DFT results

r2SCAN+rVV10 predicts that Hg3CdS4 in I-42m has a volumetric mass density of 6.87 g/cm³, a decomposition energy (negative if stable) of 35 meV atom⁻¹ and a crystal binding energy relative to isolated atoms of 2.33 eV atom⁻¹. r2SCAN predicts that LaAg in Pnma has a volumetric mass density of 7.16 g/cm³, a decomposition energy (negative if stable) of -29 meV atom⁻¹, a crystal binding energy relative to isolated atoms of 3.67 eV atom⁻¹ and a total DOS at the Fermi energy of 0.60 per eV per atom.